{"formula": "intermetallic Pt3PbSn5", "sg": "C2/c, No. 15", "case": "element: Pb, temperature: 700, vacancies: 4", "xc": "PET-MAD, by classical dynamics", "remark": "an upper limit", "log₁₀ of the lead self-diffusion coefficient (or its upper limit) from molecular dynamics with a universal machine-learning potential at 700 K with 4% of Pb sites vacant [cm²/s]": -7.80}